{"formula": "gaseous Hf(EtCp)(NMe2)3", "case": "name: tris(dimethylamido)(ethylcyclopentadienyl)hafnium", "xc": "G0W0@ωB97X-D3(BJ)//ωB97X-D3(BJ)", "remark": "not checked against measurements", "binding energy of occupied level 25 (counted from the highest, with levels of like energy grouped) [eV]": 26.6, "binding energy of occupied level 26 (counted from the highest, with levels of like energy grouped) [eV]": 26.9, "binding energy of occupied level 27 (counted from the highest, with levels of like energy grouped) [eV]": 39.1}
{"formula": "gaseous MoCl4(NEt2)", "case": "name: tetrachloro(diethylamido)molybdenum", "xc": "G0W0@ωB97X-D3(BJ)//ωB97X-D3(BJ)", "remark": "not checked against measurements", "binding energy of occupied level 25 (counted from the highest, with levels of like energy grouped) [eV]": 22.2, "binding energy of occupied level 26 (counted from the highest, with levels of like energy grouped) [eV]": 23.7, "binding energy of occupied level 27 (counted from the highest, with levels of like energy grouped) [eV]": 24.1, "binding energy of occupied level 28 (counted from the highest, with levels of like energy grouped) [eV]": 24.6, "binding energy of occupied level 29 (counted from the highest, with levels of like energy grouped) [eV]": 25.6, "binding energy of occupied level 30 (counted from the highest, with levels of like energy grouped) [eV]": 29.1}
{"formula": "gaseous Mn(EtCp)2", "case": "name: bis(ethylcyclopentadienyl)manganese", "xc": "G0W0@ωB97X-D3(BJ)//ωB97X-D3(BJ)", "remark": "not checked against measurements; a ground state's spin is unsure", "binding energy of occupied level 25 (counted from the highest, with levels of like energy grouped) [eV]": 24.6, "binding energy of occupied level 26 (counted from the highest, with levels of like energy grouped) [eV]": 26.8}
{"formula": "gaseous VCl3(NiPr2)", "case": "name: trichloro(diisopropylamido)vanadium", "xc": "G0W0@ωB97X-D3(BJ)//ωB97X-D3(BJ)", "remark": "not checked against measurements", "binding energy of occupied level 25 (counted from the highest, with levels of like energy grouped) [eV]": 16.3, "binding energy of occupied level 26 (counted from the highest, with levels of like energy grouped) [eV]": 17.3, "binding energy of occupied level 27 (counted from the highest, with levels of like energy grouped) [eV]": 18.8, "binding energy of occupied level 28 (counted from the highest, with levels of like energy grouped) [eV]": 20.6, "binding energy of occupied level 29 (counted from the highest, with levels of like energy grouped) [eV]": 23.0, "binding energy of occupied level 30 (counted from the highest, with levels of like energy grouped) [eV]": 23.8}